Simulation summary

r2SCAN+rVV10 gives CsSmSiS₄ (P2₁2₁2₁) an electron band mass of 1.70 m₀. r2SCAN+rVV10 predicts that C₁₂H₁₂N₂O₄S₂ (C2/c) has an electron band mass of 4.20 m₀. r2SCAN+rVV10 predicts that Ga₃Te₃I (Pnma) has an electron band mass of 0.28 m₀. r²SCAN gives KScCr2O8 (P-3m1) an electron band mass of 2.00 m₀. r²SCAN gives HoY2N3 (P-3m1) an electron band mass of 0.22 m₀. r²SCAN predicts that K2NaDyF6 (I4/m) has an electron band mass of 0.56 m₀. r2SCAN+rVV10 predicts that IrSF (R3m) has an electron band mass of 2.20 m₀. r2SCAN+rVV10 gives C₁₂H₇Cl₄NO₂S (P1̄) an electron band mass of 2.50 m₀. r2SCAN+rVV10 gives Bi2Se2S (Pnma) an electron band mass of 0.45 m₀. r2SCAN+rVV10 predicts that Rb₃TiBr₇ (Cm) has an electron band mass of 7.60 m₀. r2SCAN+rVV10 predicts that SbI₃Br₂Cl₆ (P1̄) has an electron band mass of 2.70 m₀. r2SCAN+rVV10 gives AcHI₂ (R3m) an electron band mass of 0.61 m₀. r2SCAN+rVV10 predicts that C₁₂H₂₆Cl₂N₆O₁₂Pd (P1̄) has an electron band mass of 27.00 m₀. r²SCAN predicts that Pb₂Ac₂O₇ (Fd3̄m) has an electron band mass of 0.29 m₀. r²SCAN predicts that Cs3NaTc2O8 (C2/m) has an electron band mass of 14.00 m₀. r2SCAN+U+rVV10 gives NiCl2F2 (P4/mbm) an electron band mass of 0.96 m₀. r2SCAN+rVV10 predicts that C7H6S4 (P21/c) has an electron band mass of 3.00 m₀. r2SCAN+U gives BaCeO₂Cl (P4mm) an electron band mass of 0.68 m₀. r²SCAN predicts that LuSb2O4Cl (P4/mmm) has an electron band mass of 0.29 m₀. r2SCAN+U predicts that Co₃V(PO₄)₄ (Pm) has an electron band mass of 9.60 m₀. r2SCAN+rVV10 predicts that RbK3Au2As2 (Pm) has an electron band mass of 0.33 m₀. r2SCAN+U gives V(SO₄)₂ (vanadium disulfate) (P1) an electron band mass of 6.50 m₀. r²SCAN gives CuNbO₃F (P1̄) an electron band mass of 16.00 m₀. r²SCAN gives Tl₄CaU₃O₁₂ (Im3̄m) an electron band mass of 6.20 m₀. r²SCAN gives AcBeAlO₄ (I4̄) an electron band mass of 0.42 m₀. r2SCAN+rVV10 predicts that CeS₃ (P2₁/m) has an electron band mass of 18.00 m₀. r²SCAN gives KY(BH4)4 (Cmcm) an electron band mass of 1.60 m₀. r2SCAN+rVV10 predicts that Al₂BiSb (I4̄2d) has an electron band mass of 0.08 m₀. r²SCAN predicts that MgCdS2 (P1) has an electron band mass of 0.24 m₀. r2SCAN+rVV10 gives Rb₃Np₃ZrS₈ (R3̄m) an electron band mass of 0.44 m₀. r²SCAN predicts that CsRbHgF₆ (P3m1) has an electron band mass of 13.00 m₀. r2SCAN+rVV10 gives C₁₁H₉CeN₂O₇ (P1̄) an electron band mass of 11.00 m₀.